Q: What does vdW-DF-cx give for HfBa2OS3 [Immm, no. 71] (+1% biaxial strain in the (001) plane, other dimensions held)?
A: The energy relative to the unstrained cell is 3.198 meV/atom and the mean in-plane stress, positive in tension is 2.082 GPa.

Task: estimate the PBEsol result for In5As3S3 [Pmm2, no. 25] (+3.6% biaxial strain in the (010) plane).
Answer: energy relative to the unstrained cell 16.00 meV/atom and mean in-plane stress, positive in tension 2.558 GPa

Q: What does PET-OMAD-S (machine-learned potential) give for shandite-type In2Ni3Se2 (-1% uniaxial strain along [1-100])?
A: The energy relative to the unstrained cell is 0.462 meV/atom and the uniaxial stress, positive in tension is -0.907 GPa.

Task: estimate the PBEsol result for Ca2MgNi4Al3 [P-4m2] (+1.6% uniaxial strain along [001], other dimensions held).
Answer: energy relative to the unstrained cell 1.488 meV/atom and uniaxial stress, positive in tension 1.676 GPa